Formula & Space group & Case & Functional & Remark & Result \\
\hline
triclinic CuRb$_{4}$Si$_{2}$O$_{7}$ (0 1 $\bar{1}$) surface & P$\bar{1}$, #2 & top layer O, then Rb, from the bulk band edges & HSE06 & - & ionization energy 4.99 eV \\
orthorhombic SrBa$_{2}$As$_{4}$ & Fdd2, #43 & arsenic-site selenium, 16b site (0.09, 0.33, 1.0), under growth conditions most favorable to the defect & r2SCAN+rVV10 with HSE06 band edges & - & formation energy for E$_{F}$ in the middle of the band gap 1.00 eV \\
trigonal ScAgP$_{2}$Se$_{6}$ & P$\bar{3}$1c, #163 & hydrogen interstitial & HSE06 & - & (1+/1-) defect level above the top of the valence band 1.11 eV; (1+/1-) defect level below the bottom of the conduction band 1.28 eV \\
orthorhombic lead tetraborate & Pmn2$_{1}$, #31 & lead-site neodymium & r2SCAN with HSE06 band edges & further charges may be stable & ZPL (h⁺ capture at q = 0) 4.96 eV; lattice relaxation energy for hole capture by the 0 charge state 0.73 eV; average vibrational quantum for hole capture by a center of charge 0 102 meV; lower limit on the Huang–Rhys factor for hole capture by a center of charge 0 7.2; classical hole capture barrier (q = 0) 6.08 eV; photoluminescence peak energy for radiative recombination of a valence-band hole with the defect in charge state 0 4.23 eV \\
chalcostibite-type copper antimony diselenide & - & antimony antisite on the copper site & HSE06 & further charges may be stable & (2+/1+) defect level above the top of the valence band 1.17 eV; (2+/1+) defect level below the bottom of the conduction band 0.04 eV; (1+/0) defect level above the top of the valence band 1.20 eV; (1+/0) defect level below the bottom of the conduction band 0.01 eV \\
Ge & Fd-3m & Ta migration by the interstitial mechanism, diamond-cubic, charge +1, unpaired electrons: 2 & HSE06 & - & migration barrier for 3D diffusion 1.13 eV \\
tetragonal Nb$_{3}$Si & - & neutral silicon monovacancy, under silicon-rich conditions & r²SCAN & - & E$_{form}$ 4.23 eV \\
sulvanite-type copper tantalum sulfide & P$\bar{4}$3m, #215 & - & r2SCAN with HSE06 band edges & - & p-type limit of E$_{F}$ − E$_{V}$ -0.20 eV; depth of the n-type pinning level below E$_{C}$ 0.96 eV \\
cubic Ir$_{3}$V (1 1 0) surface & Pm$\bar{3}$m, #221 & top layer 2 Ir, then VIr & r²SCAN & - & E$_{vac}$ − E$_{F}$ 4.64 eV \\
defect chalcopyrite CdAl2Te4 & I-4 & Li on Cd's site, in the growth that favours it most & r2SCAN+rVV10 with HSE06 band edges & further charges may be stable & formation energy for E$_{F}$ in the middle of the band gap -0.08 eV \\
stibnite antimony(III) sulfide & Pnma, #62 & sulfur vacancy migration, ion charge: -2, path: the easiest & HSE06 on a learned potential's paths & - & migration energy 0.65 eV \\
triclinic WLi$_{4}$O$_{5}$ & P$\bar{1}$, #2 & tungsten interstitial & r2SCAN with HSE06 band edges & - & no. of unpaired electrons for defect charge +6 0.00; no. of unpaired electrons for defect charge +5 1; no. of unpaired electrons for defect charge +4 0.00; no. of unpaired electrons for defect charge +3 1 \\
SrAl2GeO6 & C2/c & Li on Sr's site & r2SCAN with HSE06 band edges & further charges may be stable & luminescence band width at 300 K for capture of an electron by the defect with charge 0 0.81 eV \\
orthorhombic CuYS$_{2}$ (1 0 1) surface & Pnma, #62 & top layer S, then Cu, from the bulk band edges & r²SCAN & - & electron affinity χ 3.63 eV \\
rhombohedral AlInAs$_{2}$ & R3m, #160 & - & r2SCAN+rVV10 & - & volume per atom 25.3 Å^3/atom \\
(1 0 1) CaBe2Ge2-type HoIr₂Si₂ surface & - & terminated by 2 Ho, with IrSi beneath & r²SCAN & - & E$_{vac}$ − E$_{F}$ 2.75 eV \\
Ba2LaTaO6 & P21/c & self-trapped electron & r²SCAN & - & self-trapping energy 0.15 eV; depth of the level below the bottom of the conduction band 0.80 eV; structural distortion energy ΔE$_{dist}$ 0.65 eV \\
NdPS & Pnma & (101) surface, ending in Nd over Nd and S, from the bulk band edges & r²SCAN & 4f levels left out & ionization energy 3.95 eV \\
monoclinic ZnBF$_{5}$ & C2/c, #15 & - & r²SCAN & - & E above hull 0.0 meV per atom; crystal binding energy relative to isolated atoms 4.57 eV/atom; theoretical density 3.40 g/cc \\
Bi2Se & P-3m1 & (01-11) surface, ending in Se over Bi & r2SCAN+rVV10 & - & isotropic surface stress f (tensile positive) 0.2 N/m \\
C40 tantalum disilicide (10$\bar{1}$1) surface & P6$_{4}$22, #181 & top layer half a plane of Si, then Si & r²SCAN & - & surface energy σ 1.99 J/m^2 \\
double perovskite barium indium tantalate (1 0 0) surface & - & top layer O, then 2 Ba, from the bulk band edges & r²SCAN & - & electron affinity χ -0.59 eV \\
Bi4Ta2O11 & P-1 & Ta vacancy, site 2i at 0.41 0.2 0.69, in the growth that favours it most & r2SCAN with HSE06 band edges & - & defect formation energy at the valence band maximum (q = +3) 3.47 eV; defect formation energy at the valence band maximum (q = +2) 4.25 eV; defect formation energy at the valence band maximum (q = 0) 6.19 eV; defect formation energy at the valence band maximum (q = -1) 7.12 eV; defect formation energy at the valence band maximum (q = -2) 8.62 eV; defect formation energy at the valence band maximum (q = -3) 10.24 eV \\
tetragonal Pr$_{4}$Na$_{5}$Si$_{4}$O$_{16}$F & I$\bar{4}$, #82 & oxygen-site chlorine, on the 8g position, fractional coordinates 0.11, 0.38, 0.03 & r2SCAN with HSE06 band edges & - & FWHM at 300 K of the luminescence from hole capture by a centre of charge -1 0.82 eV \\